Task: estimate the DFT-PBE result for neutral antisite Se on the Pb sublattice (Se_{Pb}) (next to 4 S and 2 Se) in ordered PbS₀.₅Se₀.₅ (P4/mmm) (supercell size: 32 atoms) (remark: doubtful: the moment doesn't fit the electron count, so bands are partly filled on this k-mesh).
Answer: total spin magnetic moment of the cell 0.816 μ_B and maximum local spin moment 0.426 μ_B

Q: What does DFT (LDA) give for a substitutional Cu impurity at the Ni site (Cu_{Ni}) in MnNiF₄ (Cmmm) (1 in every 4 substituted)?
A: The total spin magnetic moment of the cell is 13 μ_B and the maximum local spin moment is 4.362 μ_B.

Task: estimate the DFT-PBE result for a substitutional N impurity at the O site (N_{O}) in WO₃ (Pm3̄m) (1 in every 24 substituted).
Answer: total spin magnetic moment of the cell 1 μ_B and maximum local spin moment 0.434 μ_B

Q: What does DFT (LDA) give for a substitutional Ga impurity at the W site (Ga_{W}) (site 3 of 4) in ordered WS₁.₇₅Se₀.₂₅ (Pm) (x_Ga = 12.5%) (remark: doubtful)?
A: The total spin magnetic moment of the cell is 0.129 μ_B and the maximum local spin moment is 0.021 μ_B.

Q: What does DFT (r2SCAN) give for a neutral P vacancy (site 3 of 6) in GaAlP2 (Cm) (36-atom cell)?
A: The total spin magnetic moment of the cell is 0.924 μ_B and the maximum local spin moment is 0.170 μ_B.

Q: What does DFT-PBEsol give for a neutral vacancy on the Ge sublattice (V_{Ge}) in GeSi₂O₆ (C2) (supercell size: 36 atoms)?
A: The total spin magnetic moment of the cell is 4 μ_B.

Q: What does DFT-PBEsol give for a substitutional Ti impurity at the Ta site (Ti_{Ta}) in ferroelectric LiTaO₃ (R3c) (1 in every 8 substituted)?
A: The total spin magnetic moment of the cell is 0.999 μ_B and the maximum local spin moment is 0.109 μ_B.

Q: What does DFT-PBE give for a neutral vacancy on the N sublattice (V_{N}) (site 8 of 16) in ordered Si₂.₂₅Ge₀.₇₅N₄ (P1) (supercell size: 28 atoms)?
A: The total spin magnetic moment of the cell is 1 μ_B and the maximum local spin moment is 0.162 μ_B.

Q: What does DFT-PBEsol give for a substitutional Be impurity at the Al site (Be_{Al}) (site 2 of 2) in Al₃BN₄ (P4̄2m) (+2.4% (001) epitaxial strain, dopant fraction 1/12) (remark: doubtful)?
A: The total spin magnetic moment of the cell is 0.474 μ_B and the maximum local spin moment is 0.052 μ_B.

Q: What does DFT (LDA) give for a neutral vacancy on the Mg sublattice (V_{Mg}) in pyrite-type MgO₂ (supercell size: 24 atoms)?
A: The total spin magnetic moment of the cell is 2 μ_B and the maximum local spin moment is 0.139 μ_B.

Q: What does DFT-PBE give for a substitutional Ni impurity at the Pd site (Ni_{Pd}) in cubic Laves phase EuPd₂ (x_Ni = 25%)?
A: The total spin magnetic moment of the cell is 13.88 μ_B and the maximum local spin moment is 6.717 μ_B.

Task: estimate the hybrid DFT (HSE06) result for a neutral vacancy on the Ga sublattice (V_{Ga}) (next to 1 As and 3 P) in Ga₃Al₂P₄As (Imm2) (supercell size: 30 atoms) (remark: doubtful).
Answer: total spin magnetic moment of the cell 0.000 μ_B and maximum local spin moment 0.001 μ_B

Q: What does PBE+D3(BJ) give for a substitutional Ag impurity at the Zn site (Ag_{Zn}) in ordered Mg₀.₅Zn₀.₅Se (R3m) (1 in every 7 substituted) (remark: doubtful)?
A: The total spin magnetic moment of the cell is 0.403 μ_B and the maximum local spin moment is 0.069 μ_B.

Q: What does DFT-PBEsol give for a substitutional Zn impurity at the Al site (Zn_{Al}) (site 2 of 2) in Sc₄Al₃N₇ (R3̄m) (x_Zn = 16.7%) (remark: doubtful: the moment doesn't fit the electron count, so bands are partly filled on this k-mesh)?
A: The total spin magnetic moment of the cell is 0.883 μ_B and the maximum local spin moment is 0.277 μ_B.

Q: What does DFT (r2SCAN) give for a substitutional Bi impurity at the Ge site (Bi_{Ge}) (site 5 of 5) in ordered Si₀.₅Ge₂.₅N₄ (Pm) (1 in every 10 substituted) (remark: doubtful: the moment doesn't fit the electron count, so bands are partly filled on this k-mesh)?
A: The total spin magnetic moment of the cell is 0.721 μ_B and the maximum local spin moment is 0.142 μ_B.

Task: estimate the DFT (LDA) result for a neutral vacancy on the Cd sublattice (V_{Cd}) (site 2 of 2) in Cd₂HgZn₃Te₆ (P3m1) (supercell size: 36 atoms) (remark: doubtful).
Answer: total spin magnetic moment of the cell 0.461 μ_B and maximum local spin moment 0.103 μ_B

Task: estimate the DFT-PBE result for a substitutional Se impurity at the Br site (Se_{Br}) in Mg₂VBr₆ (P3̄1m) (x_Se = 5.56%).
Answer: total spin magnetic moment of the cell 8 μ_B and maximum local spin moment 2.764 μ_B

Q: What does DFT (r2SCAN) give for a neutral vacancy on the Sn sublattice (V_{Sn}) (site 2 of 2) in Sn₃Si₄Ge₇ (I4̄m2) (supercell size: 28 atoms) (remark: doubtful)?
A: The total spin magnetic moment of the cell is 0.482 μ_B and the maximum local spin moment is 0.038 μ_B.

Q: What does PW91 give for neutral antisite Ti on the Al sublattice (Ti_{Al}) in TiRuIrAl (P4mm) (supercell size: 32 atoms) (remark: doubtful: the moment doesn't fit the electron count, so bands are partly filled on this k-mesh)?
A: The total spin magnetic moment of the cell is 0.646 μ_B and the maximum local spin moment is 0.070 μ_B.

Task: estimate the DFT-PBEsol result for a substitutional Fe impurity at the Si site (Fe_{Si}) in Mg₂GeSiN₄ (P2₁) (1 in every 4 substituted).
Answer: total spin magnetic moment of the cell 4 μ_B and maximum local spin moment 2.973 μ_B

Task: estimate the DFT-PBE result for a neutral H interstitial defect (Hᵢ) in ordered Hf₀.₇₅Zr₀.₂₅S₂ (P3̄m1) (supercell size: 36 atoms) (remark: doubtful).
Answer: total spin magnetic moment of the cell 0.000 μ_B and maximum local spin moment 0.000 μ_B

Task: estimate the DFT-PBEsol result for a neutral Cd vacancy (site 6 of 6) in Cd6Se5Te (P1) (24-atom cell) (remark: doubtful).
Answer: total spin magnetic moment of the cell 0.336 μ_B and maximum local spin moment 0.062 μ_B

Q: What does PBE+D3 give for a neutral Mg vacancy in Cs2Mg2Br3I3 (P-6m2) (30-atom cell)?
A: The total spin magnetic moment of the cell is 1.997 μ_B and the maximum local spin moment is 0.372 μ_B.

Task: estimate the DFT (LDA) result for Te substituting for I (site 1 of 3) in Pb2SnI6 (P-3m1) (1 in 24).
Answer: total spin magnetic moment of the cell 0.996 μ_B and maximum local spin moment 0.212 μ_B

Q: What does PBE+D3 give for a neutral vacancy on the Ga sublattice (V_{Ga}) in GaP (I4̄m2) ((001)-oriented, in-plane biaxial strain of +1.2%, supercell size 32 atoms) (remark: doubtful: the moment doesn't fit the electron count, so bands are partly filled on this k-mesh)?
A: The total spin magnetic moment of the cell is 1.851 μ_B and the maximum local spin moment is 0.136 μ_B.

Task: estimate the DFT (LDA) result for a neutral F interstitial defect (Fᵢ) in rutile SnO₂ (supercell size: 24 atoms).
Answer: total spin magnetic moment of the cell 1 μ_B and maximum local spin moment 0.324 μ_B

Task: estimate the HSEsol result for a neutral In-on-Sb antisite in In2AsSb (P3m1) (under +1% of biaxial strain in the (0001) plane, 36-atom cell) (remark: doubtful).
Answer: total spin magnetic moment of the cell 0.000 μ_B

Q: What does WC give for a neutral vacancy on the Ba sublattice (V_{Ba}) in BaZrO₃ (P4/mmm) ((001)-oriented, in-plane biaxial strain of +1.5%, supercell size 30 atoms) (remark: doubtful: the moment doesn't fit the electron count, so bands are partly filled on this k-mesh)?
A: The total spin magnetic moment of the cell is 1.87 μ_B and the maximum local spin moment is 0.156 μ_B.

Task: estimate the DFT (LDA) result for a substitutional N impurity at the O site (N_{O}) (next to 3 Sn) in Zn₂Sn₃O₈ (P6₃mc) (1 in every 16 substituted).
Answer: total spin magnetic moment of the cell 1 μ_B and maximum local spin moment 0.691 μ_B

Q: What does DFT-PBEsol give for a substitutional C impurity at the N site (C_{N}) (next to 3 Si) in ordered Ge₁.₅Si₁.₅N₄ (P6̄) (x_C = 12.5%) (remark: doubtful)?
A: The total spin magnetic moment of the cell is 0.111 μ_B and the maximum local spin moment is 0.042 μ_B.

Task: estimate the r2SCAN+D3(BJ) result for a substitutional Zn impurity at the Al site (Zn_{Al}) in YInScAlO₆ (R3) (1 in every 4 substituted).
Answer: total spin magnetic moment of the cell 1 μ_B and maximum local spin moment 0.136 μ_B

Q: What does DFT (LDA) give for a neutral vacancy on the Ge sublattice (V_{Ge}) in ordered CoGe₀.₂₅Si₀.₇₅ (R3) (supercell size: 32 atoms) (remark: doubtful: the moment doesn't fit the electron count, so bands are partly filled on this k-mesh)?
A: The total spin magnetic moment of the cell is 3.843 μ_B and the maximum local spin moment is 0.458 μ_B.